DFT results

We ran DFT-PBEsol on a neutral vacant Rh site (next to 4 Co and 8 Rh) in FeRh$_4$Co (Pmmm) (48-atom cell, chemical potentials of the pure elements) (remark: doubtful) and found that its energy of formation is 2.00 eV.

When a neutral Zr vacancy (13-fold site) in Zr4PdAg (P4/mmm) (24-atom cell, from the pure elements) is calculated with PET-MAD-S 1.6 (machine-learned potential), the energy of formation is 2.76 eV.

We ran PET-OMat-S (machine-learned potential) on a neutral vacant Au site (site 3 of 3) in Au$_5$Ag (P4/mmm) (supercell of 24 atoms, under silver-rich conditions) and found that its energy of formation is 0.45 eV.

We ran r2SCAN+SOC on a neutral vacant S site in LaYPS (R3m) (52-atom cell, chemical potentials of the pure elements) (remark: doubtful: it includes the strain energy of another functional's geometry) and found that its energy of formation is 5.14 eV.

We ran hybrid DFT (HSE06) on a neutral vacant La site (next to 1 Cu, 3 La and 12 Pd) in La$_3$Pd$_8$Cu (Cm) (36-atom cell, chemical potentials of the pure elements) (remark: doubtful: it includes the strain energy of another functional's geometry) and found that its energy of formation is 2.41 eV.

When a neutral Ti-on-Nb antisite in TiNb$_2$Sb (P4$_2$/mmc) (32-atom cell, chemical potentials of the pure elements) is calculated with r2SCAN+SOC (remark: doubtful: it includes the strain energy of another functional's geometry), the energy of formation is -0.12 eV.

We ran optB88-vdW on a neutral vacant O site (site 3 of 8) in ordered Mg$_{0.125}$Cd$_{0.25}$Zn$_{0.625}$O (Pm) (32-atom cell, chemical potentials of the pure elements) (remark: doubtful: it includes the strain energy of another functional's geometry) and found that its energy of formation is 2.37 eV.

When a neutral N interstitial in Ti6CuZn (P4/mmm) (32-atom cell, from the pure elements) is calculated with DFT-PBEsol, the energy of formation is -2.83 eV.

When a neutral vacant Sb site (site 7 of 8) in ordered In$_{0.125}$Ga$_{0.75}$Al$_{0.125}$Sb (P1) (32-atom cell, chemical potentials of the pure elements) is calculated with hybrid DFT (HSE06) (remark: doubtful: it includes the strain energy of another functional's geometry), the energy of formation is 3.38 eV.

When a neutral vacant Nb site (14-fold site) in Nb$_8$Mn (I4/mmm) (supercell of 27 atoms, under manganese-rich conditions) is calculated with DFT-PBEsol, the energy of formation is 3.43 eV.

We ran N12 on a neutral native Zn interstitial in Zn$_3$STe$_2$ (C222) (24-atom cell, chemical potentials of the pure elements) (remark: doubtful: it includes the strain energy of another functional's geometry) and found that its energy of formation is 1.46 eV.

When a neutral Au-on-Ti antisite (8-fold site) in ordered TiPdAuIn$_{0.5}$Al$_{0.5}$ (P$\bar{4}$m2) (32-atom cell, chemical potentials of the pure elements) is calculated with DFT-PBEsol, the energy of formation is 1.38 eV.

When a neutral vacant Te site (site 2 of 2) in Cd$_3$S$_2$Te (Cm) (36-atom cell, chemical potentials of the pure elements) is calculated with PET-MAD-S 1.6 (machine-learned potential), the energy of formation is 2.44 eV.

We ran DFT-PBEsol on a neutral Cu vacancy in CoNi2CuAl4 (R-3m) (32-atom cell, from the pure elements) and found that its energy of formation is 0.21 eV.

We ran DFT-PBEsol on a neutral Pd-on-In antisite in PtPd$_2$In (P4/mmm) (32-atom cell, chemical potentials of the pure elements) and found that its energy of formation is 1.81 eV.

We ran hybrid DFT (HSE06) on a neutral vacant Pt site in MgPtPdAg (Pmmm) (32-atom cell, chemical potentials of the pure elements) (remark: doubtful: it includes the strain energy of another functional's geometry) and found that its energy of formation is 1.41 eV.

When a neutral interstitial N atom in VNi$_2$Al$_3$ (P4/mmm) (24-atom cell, chemical potentials of the pure elements) is calculated with DFT (LDA) (remark: doubtful: it includes the strain energy of another functional's geometry), the energy of formation is -2.98 eV.

We ran DFT-PBEsol on a neutral P-on-Nb antisite (site 2 of 5) in ordered Ta$_{0.375}$Nb$_{0.625}$P (Cm) (32-atom cell, chemical potentials of the pure elements) and found that its energy of formation is 4.36 eV.

We ran DFT (r2SCAN) on a neutral Ge-on-Sn antisite (next to 4 Ge) in ordered Sn$_{0.25}$Si$_{0.25}$Ge$_{0.5}$ (Amm2) (32-atom cell, chemical potentials of the pure elements) and found that its energy of formation is -0.02 eV.

We ran DFT (r2SCAN) on a neutral O vacancy in K2Sc2As2O (I4/mmm) (35-atom cell, from the pure elements) and found that its energy of formation is 6.70 eV.

When a neutral Ir-on-Ti antisite (site 1 of 2) in Ti$_5$TaIr$_2$ (P$\bar{4}$m2) (32-atom cell, chemical potentials of the pure elements) is calculated with DFT-PBEsol, the energy of formation is -1.11 eV.

When a neutral native La interstitial in La$_2$AuGa$_7$ (P$\bar{4}$m2) (30-atom cell, chemical potentials of the pure elements) is calculated with DFT (r2SCAN) (remark: doubtful: the cell, or its vacuum, may be too small for this result), the energy of formation is 3.63 eV.

When a neutral native La interstitial in CaLa$_2$CSn (P4/mmm) (30-atom cell, chemical potentials of the pure elements) is calculated with DFT-PBEsol, the energy of formation is 3.29 eV.

When a neutral Ge-on-Ca antisite in Ca$_6$GeO$_8$ (Fm$\bar{3}$m) (30-atom cell, chemical potentials of the pure elements) is calculated with PET-OMat-S (machine-learned potential), the energy of formation is 4.28 eV.